Computed values

| Crystal | Symmetry | Case | Method | Remark | Result |
|---|---|---|---|---|---|
| P at the Σ5 (310)[001] symmetric tilt grain boundary in bcc Mo | - | 1.27 solute atoms per nm² | DFT-r2SCAN | this method missed its lab check | most negative segregation energy among the sites, from the most stable site in bulk Mo (negative = attractive) -1.62 eV |
| beta-dimolybdenum nitride | - | structure optimized with r2SCAN | r²SCAN with spin–orbit coupling | the lattice has imaginary phonons at 295 K in one or more functionals | Fermi velocity averaged over the Fermi surface 4.50 ×10⁵ m/s |
| adsorbed titanium cluster of 6 atoms on clean distorted cubic TaN(100) | - | lowest-energy flat-lying configuration | DFT-PBEsol | a soft, vacancy-free slab, unlike the real crystal | d_min(Ti-Ti) in the cluster 2.67 Å; distance to the nearest surface N atom 1.95 Å; Q_Bader of the cluster 3.38 e; Σm_Hirshfeld over the cluster atoms (spin only) 0.0 Bohr magnetons; cluster adhesion energy referenced to the unrelaxed gas-phase cluster in its supported shape (positive means bound) 20.06 eV |
| gas-phase reaction CH3CH2OH + cyclo[NHSiH2NHSiH2] → CH3CH2OSiH2NHSiH2NH2 | - | second reactant: a molecular model of a silazane ring of two Si; surface modeled: silicon nitride | r²SCAN-D4//ωB97X-D3(BJ) | not checked against measurements; a structure keeps a stray imaginary mode | molar reaction enthalpy ΔrH at T = 298 K -142.1 kJ mol⁻¹ |
| ZrCl4 on the clean Ti-terminated TiN(111) surface | - | adsorbed without dissociation, 1.08/nm² | r²SCAN+rVV10 | partly dissociated, with a bond stretched by over 18%; may include a change of the slab's magnetic state; the slab's magnetism is unchecked; the slab's magnetism is probably much exaggerated; at best metastable, as a reacted form is lower in r2SCAN+rVV10 | deformation energy of the surface 0.24 eV; distortion energy of the adsorbate, E_dist,ads 5.21 eV; ΔE_int of the deformed adsorbate and slab -10.33 eV; nonlocal dispersion component of E_ads -0.79 eV; ΔZPE of adsorption 0.01 eV; highest normal-mode wavenumber of the adsorbate in the harmonic approximation 317 cm-1 |
| zinc-blende silicon carbide | - | substitutional B on the C site, 3C polytype, charge +1, spin 1, about C3v symmetry, nucleus: Si with 3 C at 1.89 Å and 1 B at 1.93 Å, 1.93 Å from the atom with the most spin | PBEsol on HSE06 geometries | the ground state is unsure | Voronoi spin population of the atom 0.009 electrons |
| orthorhombic disilicon dinitride oxide (Si2N2O) | Cmc21, no. 36 | H interstitial, spin state with total moment 0 μB for defect charge +1 and 1 μB for defect charge 0 | HISS | one charge is never the lowest (negative U) | mass-weighted structural difference ΔQ = (Σ mi ΔR_i²)^½ between charge states +1 and 0 2.06 amu^½ Å; largest atomic displacement between the +1 and 0 charge states 1.35 Å |
| amorphous HfO2 with 6.7 OH per nm² | - | HfCl4 adsorbed on a full inhibitor layer of acetylacetone (enol) (bound by Hacac + OH* → C5H7O2* + H2O; 3.3 per nm²), 1.19 nm² cell | transition-state theory on HSE06-D3(BJ)//r²SCAN+rVV10 | not checked against measurements; one patch of a glass that a learned potential made; the adsorbed precursor has a lower state, perhaps behind a barrier; with estimated vibrations | base-10 logarithm of the rate constant for desorption of the intact molecule in s⁻¹ at 150 °C 10.9; base-10 logarithm of the rate constant for desorption of the intact molecule in s⁻¹ at 250 °C 12.4 |
| monoclinic ordered In0.125Al0.875N | Cm, no. 8 | substitutional Ta on the In site, ordered alloy | r²SCAN with HSE06 band edges | - | zero-phonon line (ZPL) for hole capture at q = +1 3.47 eV; structural relaxation energy after a defect of charge +1 captures a hole 0.76 eV; mean phonon energy of the q → q + 1 hole-capture transition with q = +1 90 meV; HR factor S, lower limit (h⁺ capture, charge state +1) 8.4; ΔEb (classical, nonradiative hole capture, q = +1) 2.44 eV; 300 K emission peak width (FWHM) for capture of a VBM hole by the +1 charge state 0.63 eV |
| the reaction BH3* + Cl* → BH2* + HCl* on Rh(111) precovered with 6.0 Cl per nm² | - | 1.01 nm² cell | harmonic transition-state theory on rev-vdW-DF2 | this method missed its lab check on clean surfaces' barriers; the barrier may be too high, as the path starts above the reactants' lowest state; the layer rearranges into a higher form than its reference, and a lower one may exist; only an estimate, as no saddle converged | base-10 logarithm of the per-site forward rate constant in s⁻¹ at 200 °C and unit coverages 1.7; base-10 logarithm of the per-site forward rate constant in s⁻¹ at 300 °C and unit coverages 3.7; base-10 logarithm of the per-site forward rate constant in s⁻¹ at 400 °C and unit coverages 5.1; log10 of the reverse reaction rate per site in s⁻¹ at unit coverages and 300 °C 5.8 |
| Mo(CO)6/monolayer MoS2, freestanding | - | adsorbed without dissociation, 0.72/nm² | r²SCAN+rVV10 | - | shortest adsorbate-surface O(ads)···S(surf) contact (non-bonded) 3.40 Å |
| cyclo[C(CH2CH3)(SiH2)CHCHCHCH](a) → cyclo[C(CH2CH3)(SiH)CHCHCHCH](a) + H(a) step on a CoSi2(111) slab with Si termination | - | - | harmonic transition-state theory on r²SCAN+rVV10//rev-vdW-DF2 | the same calculation in rev-vdW-DF2 missed its lab check on barriers | log10 k_fwd (s⁻¹) at 200 °C 11.8; log10 k_fwd (s⁻¹) at 300 °C 12.3; log10 k_fwd (s⁻¹) at 400 °C 12.6; log10 of the reverse reaction rate per site in s⁻¹ at unit coverages and 300 °C 7.7 |
| reaction AlH3(N(CH3)3)* → AlH3* + N(CH3)3* on Al/Ni-terminated NiAl(110) precovered with 6.4 Cl per nm² | - | 0.94 nm² surface supercell | RPBE//rev-vdW-DF2 | the layer rearranges into a higher form than its reference, and a lower one may exist; the search may have missed a lower arrangement of the layer; only an estimate, as no saddle converged | ETS − EIS, with the adsorbed reactant as initial state 1.18 eV |
| α-quartz silica | - | C–Ge defect pair (C_Si–Ge_Si), charge +1, spin 1/2, about C1 symmetry, nucleus: Si with 4 O at 1.61 to 1.62 Å, 3.49 Å from the atom with the most spin | DFT-HSE06 | the isotropic part lacks core polarization | ²⁹Si isotropic hyperfine coupling constant 1.88 MHz; anisotropic ²⁹Si hyperfine constant b (A∥ = a + 2b) -0.45 MHz |
| MoO2Cl2 adsorbed at a hydroxylated β-Ga2O3(010) surface with 5.8 singly coordinated and 5.8 bridging OH per nm² | - | adsorbed without dissociation, 0.73/nm² | r²SCAN+rVV10 | not checked against measurements | energy of adsorption, negative when adsorption is favorable -1.60 eV |
| gaseous Ni(CO)(CNMe) | - | name: carbonyl(methyl isocyanide)nickel | binary-encounter-Bethe (BEB) theory on Hartree-Fock orbitals with an ωB97M-V threshold | not checked against measurements; its ionization threshold is unsure; Hartree-Fock's electronic state may differ from DFT's | total ionisation cross section σ_ion for 8 eV electrons 0.188 Å²; total ionisation cross section σ_ion for 10 eV electrons 0.450 Å²; total ionisation cross section σ_ion for 12 eV electrons 0.910 Å²; total ionisation cross section σ_ion for 15 eV electrons 1.66 Å²; total ionisation cross section σ_ion for 20 eV electrons 3.58 Å²; total ionisation cross section σ_ion for 30 eV electrons 7.17 Å² |
| cubic Cu1 Pt7 | Fm-3m, no. 225 | - | DFT-r2SCAN | not checked against measurements | electron-phonon mass enhancement parameter λ 0.467; transport e-ph coupling strength λtr 0.474; ωln (log-averaged phonon frequency) 11.3 meV |
| gaseous trisilane (Si3H8) | - | Si atom (bonded to 3 H and Si; one of 2 alike), isolated-molecule calculation | r²SCAN+rVV10 | - | internuclear distance of the silicon-hydrogen bond 1.48 Å; interatomic distance between bonded Si atoms 2.34 Å |
| substitutional Ag on the Ta site in amorphous Cu50Ta50 | - | average over sites | DFT-r2SCAN | a learned potential made the glass | Bader charge of Ag -0.64 e; Bader region volume of the Ag atom 17.8 Å³; magnetic moment of Ag 0.0 Bohr magnetons; first-neighbour distance of the Ag atom 2.56 Å |
| gas-phase dissociation FeCpCl(CO)⁺ → FeCp(CO) + Cl⁺ | - | - | ωB97M-V//ωB97X-D3(BJ) | not checked against measurements | dissociation energy (T = 0 K) 8.83 eV |
| gaseous TiCl(OEt) | - | name: chloro(ethoxo)titanium | ωB97M-V//ωB97X-D3(BJ) | the singlet is spin-contaminated, so the true gap is probably about twice this | E(singlet) − E(triplet) 0.32 eV |
| reaction Ru(tmm)(CO)* → Ru(tmm)* + CO* on Ru(10-11) | - | tmm: trimethylenemethane | harmonic transition-state theory on optB88-vdW//rev-vdW-DF2 | the same calculation in rev-vdW-DF2 missed its lab check on barriers | log10 k_fwd (s⁻¹) at 200 °C 11.6; log10 k_fwd (s⁻¹) at 300 °C 11.8; log10 k_fwd (s⁻¹) at 400 °C 12.0; log10 of the reverse reaction rate per site in s⁻¹ at unit coverages and 300 °C 11.0 |
| sodium–copper neutral-atom pair in isolation | - | lowest electronic state found, classical scattering, repulsive part of the potential, vs. center-of-mass energy | scalar-relativistic MP2 | not checked against measurements; less sure, as one determinant describes the pair poorly | elastic momentum-transfer cross section Qm at 100 eV 2.73 Å²; elastic momentum-transfer cross section Qm at 300 eV 1.60 Å²; elastic momentum-transfer cross section Qm at 1000 eV 0.752 Å²; elastic momentum-transfer cross section Qm at 3000 eV 0.345 Å² |
| SiFI3 adsorbed on Ni/Si-terminated NiSi(111) | - | - | detailed balance with unit sticking on rev-vdW-DF2 | this method missed its lab check on binding energies | base-10 logarithm of the desorption rate constant in s⁻¹ at 200 °C 10.3; base-10 logarithm of the desorption rate constant in s⁻¹ at 300 °C 11.4; base-10 logarithm of the desorption rate constant in s⁻¹ at 400 °C 12.2 |